Simulation summary

compound & symmetry & case & method & n (film, λ = 193 nm) & film k at 193 nm \\
\hline
Sr5Ge2N6 & C2/m & gap: HSE06, wavelength: 193, period: 100, width: 30, height: 150 & r2SCAN with the gap of HSE06, with independent particles & 2.23 & 1.12 \\
orthorhombic Zn7GaCrSn3ON11 & Pmn2_1, No. 31 & gap: HSE06, wavelength: 193, period: 100, width: 30, height: 150 & r2SCAN with the gap of HSE06, with independent particles & 2.24 & 1.16 \\
Pd7Au2O10 & I41 & gap: HSE06, wavelength: 193, period: 100, width: 30, height: 150 & r2SCAN, with independent particles & 1.95 & 1.56 \\
triclinic CuTiO3 & P-1, No. 2 & gap: G0W0, wavelength: 193, period: 100, width: 30, height: 150 & r2SCAN+U with the gap of VASP's G₀W₀@r2SCAN, with independent particles & 2.27 & 0.85 \\